First-principles data

1. ordered Ba₀.₅Ca₀.₅N₂ (C2), neutral V_Ca defect, 24-site supercell: r2SCAN average outward movement of the atoms coordinating the defect site 0.074 Å, displacement d_max of the most displaced host atom 0.160 Å
2. LaYNiCu intermetallic (Amm2), (110) surface, slab thickness = 8.5 Å: r2SCAN-L (remark: doubtful: it includes the strain energy of another functional's geometry) surface energy per unit area 0.96 J/m²